reaction Rh(acac)3* → Rh(CH3C(O)CHC(CH2)O)(acac)2* + H* on Rh(111) precovered with 10.2 Si per nm², 1.57 nm² cell, acac: acetylacetonate by harmonic transition-state theory on rev-vdW-DF2 (remark: this method missed its lab check on clean surfaces' barriers; the barrier may be too high, as the path starts above the reactants' lowest state; the surface itself rearranges; may be too fast, as any rise to the separated fragments isn't counted) → log10 of the forward rate constant in s⁻¹ (200 °C) 2.8, log10 of the forward rate constant in s⁻¹ (300 °C) 4.3, log10 of the forward rate constant in s⁻¹ (400 °C) 5.4, log10 of the reaction probability per collision from the gas (300 °C) -0.3
C–B bond scission in BC* to give C* and B* on Mo(321) by harmonic transition-state theory on RPBE//rev-vdW-DF2 (remark: only an estimate, as no saddle converged) → log10 of the forward rate constant in s⁻¹ (200 °C) 3.7, log10 of the forward rate constant in s⁻¹ (300 °C) 5.3, log10 of the forward rate constant in s⁻¹ (400 °C) 6.5, log10 of the backward rate constant in s⁻¹ (300 °C, per site at unit coverages) 9.7
cleavage of chlorine from surface-bound MoOCl₄, with MoOCl₃ and Cl both staying adsorbed, on tetragonal MoSi₂(112) terminated by silicon by harmonic transition-state theory on RPBE//rev-vdW-DF2 (remark: the surface itself rearranges; the barrier may be too low, as DFT didn't follow the whole path; it probably has a faster way to split) → log10 of the forward rate constant in s⁻¹ (200 °C) 12.1, log10 of the forward rate constant in s⁻¹ (300 °C) 12.2, log10 of the forward rate constant in s⁻¹ (400 °C) 12.3, log10 of the backward rate constant in s⁻¹ (300 °C, per site at unit coverages) 2.8, log10 of the reaction probability per collision from the gas (300 °C) 0.0
the reaction NH2NH* → NH2* + NH* on Ru(10-11) by harmonic transition-state theory on RPBE//rev-vdW-DF2 → log10 of the forward rate constant in s⁻¹ (200 °C) 9.0, log10 of the forward rate constant in s⁻¹ (300 °C) 9.8, log10 of the forward rate constant in s⁻¹ (400 °C) 10.4, log10 of the backward rate constant in s⁻¹ (300 °C, per site at unit coverages) -6.5
reaction AlH(acac)* → Al(acac)* + H* on Al/Sc-terminated Al3Sc(111), acac: acetylacetonate by harmonic transition-state theory on rev-vdW-DF2 (remark: this method missed its lab check on barriers) → log10 of the forward rate constant in s⁻¹ (200 °C) 8.9, log10 of the forward rate constant in s⁻¹ (300 °C) 9.5, log10 of the forward rate constant in s⁻¹ (400 °C) 9.9, log10 of the backward rate constant in s⁻¹ (300 °C, per site at unit coverages) 9.4
TiH(CH₃)Cl₂* -> Ti(CH₃)Cl₂* + H* on γ-TiAl(110) with Al termination by harmonic transition-state theory on optB88-vdW//rev-vdW-DF2 (remark: the same calculation in rev-vdW-DF2 missed its lab check on barriers) → log10 of the forward rate constant in s⁻¹ (200 °C) 8.3, log10 of the forward rate constant in s⁻¹ (300 °C) 9.3, log10 of the forward rate constant in s⁻¹ (400 °C) 10.0, log10 of the backward rate constant in s⁻¹ (300 °C, per site at unit coverages) 9.0
the reaction cyclo[CH(SiI)CHCHCHCH]* → (Cp)* + SiI* on Si-terminated C54-TiSi2(111) by harmonic transition-state theory on rev-vdW-DF2 (remark: this method missed its lab check on barriers) → log10 of the forward rate constant in s⁻¹ (200 °C) 5.7, log10 of the forward rate constant in s⁻¹ (300 °C) 7.0, log10 of the forward rate constant in s⁻¹ (400 °C) 7.8
CH₂* + NH₂* formation from CH₂NH₂* on the (210) plane of HfSi with a terminating Si layer (unit cell edges b < c < a) by harmonic transition-state theory on rev-vdW-DF2 (remark: this method missed its lab check on barriers) → log10 of the forward rate constant in s⁻¹ (200 °C) 4.1, log10 of the forward rate constant in s⁻¹ (300 °C) 5.8, log10 of the forward rate constant in s⁻¹ (400 °C) 7.0, log10 of the backward rate constant in s⁻¹ (300 °C, per site at unit coverages) -1.8
breakdown of CCN already adsorbed on Ni/Si-terminated NiSi(111) into CN* and adsorbed C by harmonic transition-state theory on RPBE//rev-vdW-DF2 → log10 of the forward rate constant in s⁻¹ (200 °C) -5.5, log10 of the forward rate constant in s⁻¹ (300 °C) -2.1, log10 of the forward rate constant in s⁻¹ (400 °C) 0.3
the reaction NH* + O* → OH* + N* on Ir(111) by harmonic transition-state theory on optB88-vdW//rev-vdW-DF2 (remark: the same calculation in rev-vdW-DF2 missed its lab check on barriers) → log10 of the forward rate constant in s⁻¹ (200 °C, per site at unit coverages) -2.4, log10 of the forward rate constant in s⁻¹ (300 °C, per site at unit coverages) 0.3, log10 of the forward rate constant in s⁻¹ (400 °C, per site at unit coverages) 2.3, log10 of the backward rate constant in s⁻¹ (300 °C, per site at unit coverages) 4.1
reaction CH₃CH(CH)NC(CH₃)NCH(CH₂)CH₃* + O* → CH₃CH(CH)NC(CH₃)NCH(CH)CH₃* + OH* on the Co(0001) surface by harmonic transition-state theory on RPBE//rev-vdW-DF2 (remark: the barrier may be far too high, as the path may not begin at the reactant's lowest pose) → log10 of the forward rate constant in s⁻¹ (200 °C, per site at unit coverages) 0.6, log10 of the forward rate constant in s⁻¹ (300 °C, per site at unit coverages) 2.9, log10 of the forward rate constant in s⁻¹ (400 °C, per site at unit coverages) 4.4, log10 of the backward rate constant in s⁻¹ (300 °C, per site at unit coverages) 2.9
the reaction MoO(NH)(OH)* + H* → MoO(NH)* + H2O* on Mo/N-terminated β-Mo2N(001) by harmonic transition-state theory on optB88-vdW//rev-vdW-DF2 (remark: the same calculation in rev-vdW-DF2 missed its lab check on barriers) → log10 of the forward rate constant in s⁻¹ (200 °C, per site at unit coverages) -0.5, log10 of the forward rate constant in s⁻¹ (300 °C, per site at unit coverages) 2.0, log10 of the forward rate constant in s⁻¹ (400 °C, per site at unit coverages) 3.7, log10 of the backward rate constant in s⁻¹ (300 °C, per site at unit coverages) 7.8